Calculated properties

crystal; system; method; remark; etch product desorption energy [eV]
CuCl(110); reaction Cu(NH3)* + Cl* → Cu vacancy + CuCl(NH3)(g) at a top Cu atom (originally bonded to 3 Cl), 1.60 nm² cell; RPBE//r²SCAN+rVV10; "not checked against measurements; the whole slab distorted, so it may not be the real surface"; 0.41
InF3 (01-12) surface; reaction In(N2H4)2* + 3 F* → In vacancy + InF3(N2H4)2(g) at a top In atom (originally bonded to 6 F), lateral cell area of 1.17 nm²; rev-vdW-DF2//r²SCAN+rVV10; "not checked against measurements; a state may be metastable"; 4.52